First-principles data

crystal & symmetry & system & theory & result & lab value \\
\hline
MgWO4 & Cmcm & - & SevenNet-0 (machine-learned potential) & lowest optical phonon at the zone centre (negative if imaginary) 79.97 cm⁻¹ & - \\
Ga2 S1 Se1 & - & 2D slab & AM05 & lowest optical phonon at the zone centre (negative if imaginary) 58.97 cm⁻¹ & - \\
B$_6$As (boron subarsenide) & R$\bar{3}$m & - & DFT (PBE) & lowest optical phonon at the zone centre (negative if imaginary) 225.9 cm⁻¹; mean electronic relative permittivity 7.685; long-wavelength refractive index (mean over directions) 2.772; birefringence (extraordinary less ordinary index) 0.033 & - \\
Al3 As1 P1 Sb1 & P3m1 & - & PBEsol+D3 & lowest optical phonon at the zone centre (negative if imaginary) 51.62 cm⁻¹ & - \\
Ca1 Ga1 H1 Sn1 & P3m1 & - & DFT (LDA) & lowest optical phonon at the zone centre (negative if imaginary) 140.8 cm⁻¹ & - \\
wurtzite copper monochloride & - & ε$_{biax}$ = -0.5% in the (0001) plane & DFT (PBE) & lowest optical phonon at the zone centre (negative if imaginary) 35.31 cm⁻¹ & - \\
Nb1 Si6 Ti1 V1 & P2 & - & SevenNet-l3i5 (machine-learned potential) & lowest optical phonon at the zone centre (negative if imaginary) 108.1 cm⁻¹ & - \\
ZrS2 & - & sheet, +2% biaxial strain in its plane & GFN1-xTB (tight binding) & lowest optical phonon at the zone centre (negative if imaginary) 146.7 cm⁻¹ & - \\
L10 AlMn & - & - & DFT (PBE) & lowest optical phonon at the zone centre (negative if imaginary) 282.6 cm⁻¹ & - \\
ReO3-type tungstic oxide & - & - & PET-MAD-S 1.6 (machine-learned potential) & lowest optical phonon at the zone centre (negative if imaginary) -248.5 cm⁻¹ & - \\
Ge2 Mg1 O6 Zn1 & R3 & - & DFT (PBEsol) & lowest optical phonon at the zone centre (negative if imaginary) 133.2 cm⁻¹; mean electronic relative permittivity 4.001; long-wavelength refractive index (mean over directions) 2.000; birefringence (extraordinary less ordinary index) -0.064 & - \\
cubic scandium(III) oxide & Ia$\bar{3}$ & - & PET-MAD-S 1.6 (machine-learned potential) & lowest optical phonon at the zone centre (negative if imaginary) 161.0 cm⁻¹ & - \\
TaSe$_2$ (tantalum(IV) selenide) & - & 2D slab, keeping the TaS$_2$ lattice & DFT (PBE) & lowest optical phonon at the zone centre (negative if imaginary) 139.8 cm⁻¹ & - \\
Pb$_2$ZrTiO$_6$ (lead zirconate titanate 50/50) & P4/mmm & - & SevenNet-0 (machine-learned potential) & lowest optical phonon at the zone centre (negative if imaginary) -223.7 cm⁻¹ & - \\
Ba2LaTaO6 & R-3 & +1.5% biaxial strain in the (0001) plane & DFT (PBE) & lowest optical phonon at the zone centre (negative if imaginary) 59.48 cm⁻¹ & - \\
WS2 & P63/mmc & +2% biaxial strain in the (0001) plane & PBE+D3(BJ) & lowest optical phonon at the zone centre (negative if imaginary) 27.77 cm⁻¹; mean electronic relative permittivity 11.89 & unstrained WS2 (3R, R3m): electronic permittivity = 6.8 (along c, 77 K, derived from reflectance at 0.83 um, liquid-nitrogen temperature) \\
Al1 In1 Mg1 O4 & Imma & - & SevenNet-0+D3(BJ) (machine-learned potential) & lowest optical phonon at the zone centre (negative if imaginary) 94.83 cm⁻¹ & - \\
S1 Se1 Zn2 & P3m1 & ε$_{biax}$ = -0.5% in the (0001) plane & DFT (r2SCAN) & lowest optical phonon at the zone centre (negative if imaginary) 62.50 cm⁻¹ & - \\
diamond (carbon) & - & ε$_{biax}$ = +2.4% in the (001) plane & DFT (PBEsol) & lowest optical phonon at the zone centre (negative if imaginary) 1249 cm⁻¹ & - \\
Br3 Cl3 Cs2 Sn2 & P4mm & - & PET-OMAD-S+D3(BJ) (machine-learned potential) & lowest optical phonon at the zone centre (negative if imaginary) 16.56 cm⁻¹ & - \\
BiSbSe3 & R3m & - & MACE-MPA-0+D3(BJ) (machine-learned potential) & lowest optical phonon at the zone centre (negative if imaginary) 48.97 cm⁻¹ & - \\
Ge2 Si5 Sn5 & Pmm2 & - & PET-MAD-S 1.6 (machine-learned potential) & lowest optical phonon at the zone centre (negative if imaginary) 40.88 cm⁻¹ & - \\
SrO (strontium monoxide) & P6$_3$/mmc & keeping the BaO lattice & DFT (PBEsol) & lowest optical phonon at the zone centre (negative if imaginary) 64.62 cm⁻¹; mean electronic relative permittivity 3.990; long-wavelength refractive index (mean over directions) 1.998; birefringence (extraordinary less ordinary index) 0.047 & unstrained SrO (NaCl type, Fm-3m): electronic permittivity = 3.31; unstrained SrO (rock-salt, Fm-3m): refractive index = 1.87 (at 589 nm) \\
Co1 Cr2 Pd1 & P4/mmm & - & PET-OMat-S (machine-learned potential) & lowest optical phonon at the zone centre (negative if imaginary) 120.5 cm⁻¹ & - \\
Ga2O3 & P3121 & - & DFT (PBEsol) & lowest optical phonon at the zone centre (negative if imaginary) 76.80 cm⁻¹; mean electronic relative permittivity 3.583; long-wavelength refractive index (mean over directions) 1.893 & Ga2O3 (C2/m): electronic permittivity = 3.7 (square of refractive index); Ga2O3 (β, C2/m): refractive index = 1.95 (at 589 nm) \\
Ge2ZrTiO6 & Amm2 & - & MACE-MPA-0 (machine-learned potential) & lowest optical phonon at the zone centre (negative if imaginary) -216.0 cm⁻¹ & - \\
Al1 As1 Ga1 P1 & R3m & ε$_{biax}$ = +0.5% in the (11$\bar{2}$0) plane & DFT (PBEsol) & lowest optical phonon at the zone centre (negative if imaginary) 81.17 cm⁻¹ & - \\
Ga4 Se3 Te1 & P3m1 & - & PBE+D3(BJ) & lowest optical phonon at the zone centre (negative if imaginary) 18.62 cm⁻¹ & - \\
Hf1 N2 V1 & P$\bar{6}$m2 & - & optB88-vdW & lowest optical phonon at the zone centre (negative if imaginary) 147.3 cm⁻¹ & - \\
Ge3 S1 Se1 Te1 & P3m1 & - & DFT (PBEsol) & lowest optical phonon at the zone centre (negative if imaginary) 53.43 cm⁻¹ & - \\
RuNiAl2 & P4/mmm & -1% biaxial strain in the (001) plane & PET-OMat-S (machine-learned potential) & lowest optical phonon at the zone centre (negative if imaginary) 165.9 cm⁻¹ & - \\
B2 N1 P1 & P3m1 & - & DFT (r2SCAN) & lowest optical phonon at the zone centre (negative if imaginary) 286.5 cm⁻¹ & - \\